First-principles data

compound  space group  system  method  mean outward shift of the defect site's first shell of neighbours [Å]  largest shift of a host atom [Å]
orthorhombic In2PSb  Ima2, no. 46  neutral In vacancy (next to 1 P and 3 Sb), 32 atoms per supercell  r²SCAN  -0.412  0.724
tetragonal Rb2TeAt6  I4/m, no. 87  neutral antisite Te on the At sublattice (5-fold site), 36 atoms per supercell  r²SCAN  -0.218  0.218
trigonal TiSnPt2S8  P3m1, no. 156  neutral Pt vacancy (site 2 of 2), 36 atoms per supercell  r2SCAN+rVV10  0.097  0.305
cubic TiAgCu4  F-43m, no. 216  neutral Cu vacancy, 24 atoms per supercell  r²SCAN  -0.102  0.117